Computed values

formula; space group; theory; remark; result
Sn₂AlCu₂Li₄BS₁₀; P222₁; r2SCAN; -; ε∞ (r2SCAN) 5.43
ordered Mg₀.₂₅Cd₀.₅Zn₀.₂₅O; Imma; HSE06 (on a learned potential's structures, which DFT didn't relax again where its forces were small, with any size correction from that potential's own relaxations, and in HSE06's lattice); here with no correction for the supercell's size; Em(V_O) for 3D percolation (HSE06) 1.60 eV
La22EuThCu24Bi32; I-4; r2SCAN+rVV10; -; volume 25 A^3/atom
SnAlFe₆; P4/mmm; r2SCAN; -; incompressibility 149 GPa
ScCuBaRaO₃Te; P4/nmm; r2SCAN+rVV10; -; formation energy -2.6 eV atom⁻¹
PdBa; Cmcm; PBEsol; -; "modulus of rigidity 15 GPa; elastic modulus 40 GPa"
Ta3Co2Ni4; I4/mmm; r2SCAN, from the Fermi surface; -; directionally averaged Drude plasma energy 2.96 eV
Sc2Zr3ZnSb3; P63/mcm; r2SCAN+rVV10; -; average formation energy E_f for a vacancy set 1.75 eV